* CaBe2Al2N4 [P4/m], (130) surface: r2SCAN surface energy 1.43 J m⁻²
* monoclinic Na2YIO6 [P21/c, monoclinic]: r2SCAN net magnetization 0.00 μB/atom
* (001) orthorhombic Ti4C2Bi3 surface [Immm, orthorhombic]: r2SCAN+rVV10 surface energy 0.13 J m⁻²
* Sr16HgHf7O32 [P2/m]: r2SCAN largest site-resolved magnetic moment 0.38 Bohr magnetons, magnetisation μ0M 0.00 T, energy by which FM order is favored over the best competing order -93 meV per magnetic atom